Computed values

Compound  Symmetry  Theory  Real part of the refractive index  Birefringence magnitude
fergusonite yttrium tantalate  C2/c, no. 15  HSE06, of the electrons alone, at long wavelengths  2.018  0.116
Al₂SnO₅  Cmcm, no. 63  r2SCAN, of the electrons alone, at long wavelengths  1.802  0.097